DFT results

hydroxylated monoclinic HfO2(001), with 7.6 bridging OH per nm², Xe atom (no bond to the surface) of reacted XeF2 (split into Xe (with no bond to the surface) and 2 × F (on Hf)), coverage 0.95 per nm² / HSE06 ΔSCF on r2SCAN+rVV10 geometries (remark: its lab check passed, but had no case like this; other products may be lower) / EB(Xe 3d5/2) (adsorbate-free surface E_vac = 0, calibrated to one experimental line) 675.32 eV